DFT results

1. Mn2Au4Pd3 [C2/m]: AM05 (remark: not the ground state) net magnetic moment μ 0.97 μ_B/atom
2. tetragonal AgAuBaMg₂ [I4mm]: hybrid DFT (HSE06) theoretical VBM–CBM gap 0.00 eV
3. hexagonal C₂SbSc₄Te [P6̄m2], neutral Te-on-Sc antisite defect (site 1 of 2), 32 atoms per supercell: hybrid DFT (HSE06) density of electronic states g(E) within roughly 0.4 eV on either side of the Fermi level 0.287 states/eV per atom
4. tetragonal MnO₄Ti₂ [I4₁/amd], neutral H interstitial, relative to the pure elements, supercell of 28 atoms: AM05 (remark: doubtful: it includes the strain energy of another functional's geometry) defect formation energy 1.00 eV
5. monoclinic AlKS₂ [C2], Zn substituting for Al (site 2 of 2), 1 out of 8: mBJ theoretical widest DOS gap near the Fermi level E_F 4.646 eV, theoretical HOMO-LUMO gap 0.868 eV
6. Al₅Ni₂Pt₂Rh, (110) slab, slab thickness of about 8 Å, indexed in the ordered cell, Pt atoms nearest the surface replaced with Ir: DFT (r2SCAN) density of electronic states g(E) within roughly 0.2 eV on either side of the Fermi level 0.431 states/eV per atom
7. tetragonal EuKNaNbO₅ [P4/nmm]: HSEsol theoretical VBM–CBM gap 3.53 eV
8. monoclinic ordered W₀.₅Mo₀.₅S₀.₅Se₁.₅ [P2₁/m], two-dimensional (2D) nanosheet, 4 monolayers: optB86b-vdW theoretical VBM–CBM gap 1.04 eV
9. Hf3VTe8 [R-3m], sheet, 1 layer: r²SCAN+D3(BJ) (remark: doubtful) largest on-site spin moment 1.921 μ_B
10. hexagonal SiO₂ (silica) [P6₃22], Li substituting for Si, 1 out of 12: evGW@r²SCAN (remark: doubtful) theoretical widest DOS gap near the Fermi level E_F 3.924 eV, theoretical HOMO-LUMO gap 3.924 eV; vs expt.: undoped SiO2 (phase not stated): band gap 8.8 eV (approximate value)
11. monoclinic ordered PdTe₁.₅Se₀.₅ [P2₁], neutral vacancy on the Pd sublattice (next to 1 Se and 5 Te), relative to the pure elements, supercell of 24 atoms: r²SCAN+rVV10 (remark: doubtful) defect formation energy 0.97 eV
12. monoclinic Ag₃Ga₈Y₃ [C2/m], Ti substituting for Y (17-fold site), 1 out of 6: hybrid DFT (HSE06) density of electronic states g(E) within roughly 0.4 eV on either side of the Fermi level 0.239 states/eV per atom, spin polarisation in the vicinity of the Fermi level 11.67 %, total magnetic moment per cell 1.389 μ_B, largest on-site spin moment 1.353 μ_B
13. hexagonal CInNbTa [P6̄m2], (112̄0) face, 6.3-Å-thick slab: DFT (PBEsol) E_surf 2.53 J/m²
14. monoclinic BiMg₇Te₈ [Cm], two solute atoms near each other: PBE0 theoretical widest DOS gap near the Fermi level E_F 1.982 eV, theoretical HOMO-LUMO gap 1.982 eV
15. rhombohedral AlBaPd₂ [R3̄m], Zn substituting for Al, 1 out of 8: DFT (r2SCAN) density of electronic states g(E) within roughly 0.4 eV on either side of the Fermi level 0.418 states/eV per atom
16. Y2InN [Cmcm], (001) surface, 9.6 Å film: hybrid DFT (HSE06) (remark: doubtful: it includes the strain energy of another functional's geometry) E_surf 0.95 J/m²
17. rhombohedral Ge₂O₃ [R3̄], two-dimensional (2D) nanosheet, 1L: DFT (LDA) E_vac − E_VBM 6.10 eV
18. CsNdS2 [R-3m], (11-20) surface, 6.3 Å film: MACE-MPA-0 (machine-learned potential) E_surf 0.58 J/m²
19. Cs2PdSb2 [Cmcm], (010) surface, 7.5 Å film: DFT (PBEsol) E_vac − E_VBM 2.47 eV
20. triclinic ordered In₀.₆Ga₀.₄P₀.₈Sb₀.₂ [P1], neutral Ga interstitial, relative to the pure elements, supercell of 40 atoms: PET-MAD-S 1.6 (machine-learned potential) defect formation energy 2.24 eV
21. rhombohedral AsCdISr [R3̄m], two-dimensional (2D) nanosheet, 2 monolayers: optB88-vdW m_e* 0.08 m0
22. MgZn2HgSe2Te2 [Pm]: DFT (PBEsol) density 5.752 g/cm^3, ⟨d_NN⟩ 2.552 Å, a-axis lattice constant 7.351 Å, b lattice parameter 4.279 Å, unit cell dimension c 7.445 Å, ∠(a, c) of the conventional cell 108.6 degrees
23. YPd2Sb, (11-20) film, about 11 Å thick (on the ordered crystal's own axes), with Ni for the outermost Pd: DFT (r2SCAN) theoretical VBM–CBM gap 0.00 eV
24. HfTeSe4 [C2/m]: HSE06+D3 theoretical smallest direct gap 1.088 eV, harmonic mean of the directional hole effective masses 0.216 m0